We ran r2SCAN+rVV10//rev-vdW-DF2 on the reaction AlCl3* + NiCl2* → AlCl4* + NiCl* on Al/Ni-terminated NiAl(110) (remark: the same calculation in rev-vdW-DF2 missed its lab check; only an estimate, as no saddle converged; further bonds break past the saddle; the top lies below the separated reactants or products) and found that its energy barrier measured from the isolated adsorbed reactants is 0.22 eV.
We ran RPBE//rev-vdW-DF2 on W(OH)Cl4(a) + H(a) → WCl4(a) + H2O(a) on tetragonal WSi2(112) (Si-terminated) (remark: the surface itself rearranges; a lower path, on which other bonds change too, may exist; a much lower path may exist; only an estimate, as no saddle converged; a reactant or product has no intact minimum; further bonds break past the saddle) and found that its energy barrier measured from the isolated adsorbed reactants is 2.99 eV.
We ran rev-vdW-DF2 on the conversion of adsorbed CHCHCO and adsorbed oxygen into adsorbed CCHCO and adsorbed OH on Co(0001) (remark: this method missed its lab check) and found that its energy barrier measured from the isolated adsorbed reactants is 1.23 eV.
We ran optB88-vdW//rev-vdW-DF2 on the conversion of adsorbed MoHF5 and adsorbed hydrogen into adsorbed MoF5 and adsorbed H2 on Mo(110) (remark: the same calculation in rev-vdW-DF2 missed its lab check; only an estimate, as no saddle converged) and found that its energy barrier measured from the isolated adsorbed reactants is 1.07 eV.
When the reaction Ru(tmm)* + O* → Ru(CH2C(CH)CH2)* + OH* on Ru(0001) (tmm: trimethylenemethane) is calculated with rev-vdW-DF2 (remark: this method missed its lab check), the energy barrier measured from the isolated adsorbed reactants is 1.52 eV.
When the reaction Rh(EtCp)(chd)* + H* → Rh(chd)* + EtCpH* on Rh(111) (EtCpH: 1-ethylcyclopentadiene, chd: 1,3-cyclohexadiene) is calculated with rev-vdW-DF2 (remark: this method missed its lab check; the path may rise further; only an estimate, as no saddle converged), the energy barrier measured from the isolated adsorbed reactants is 0.71 eV.
We ran rev-vdW-DF2 on the reaction Ir(cod)* + O* → Ir* + cyclo[CH(O)CH2CH2CHCHCH2CH2CH]* on Ir(211) (cod: 1,5-cyclooctadiene) (remark: this method missed its lab check; a much lower path may exist; only an estimate, as no saddle converged; further bonds break past the saddle) and found that its energy barrier measured from the isolated adsorbed reactants is 3.57 eV.
When the reaction Ta(N(CH3)2)3(NH)* + H* → Ta(N(CH3)2)2(NH)* + HN(CH3)2* on N-terminated ε-TaN(10-11) is calculated with r2SCAN+rVV10//rev-vdW-DF2 (remark: the same calculation in rev-vdW-DF2 missed its lab check; the saddle is only one stage's, and another may be higher; a much lower path may exist; DFT didn't follow the whole path), the energy barrier measured from the isolated adsorbed reactants is 2.08 eV.